Calculated properties

Compound & System & Functional & Remark & Arrhenius activation energy for reaction from the adsorbed state (250 °C) [eV] & log10 of the first-order rate constant for reaction of the adsorbed species, in s⁻¹, at 250 °C & log10 k_r (reverse reaction, k_r in s⁻¹) at 250 °C & log10 of the reactive sticking probability at 250 °C \\
\hline
amorphous SiO2 with 4.1 OH/nm² & reaction O-H* + Ti(NMe2)4 → O-Ti(NMe2)3* + HNMe2 (Ti(NMe2)4 = tetrakis(dimethylamido)titanium) at a full inhibitor layer of bis(dimethylamino)dimethylsilane (bound by SiMe2(NMe2)2 + H* → SiC4H12N* + C2H7N; 2.1 per nm²), less one molecule per cell,, in-plane cell area 1.45 nm², pressure of the gas 10 Pa & transition-state theory on ωB97M-V//r2SCAN+rVV10 & not checked against measurements; one patch of a glass that a learned potential made; the reference layer relaxed to a lower form; the slab has a lower form; with estimated vibrations & 0.07 & 11.1 & 6.2 & -0.7 \\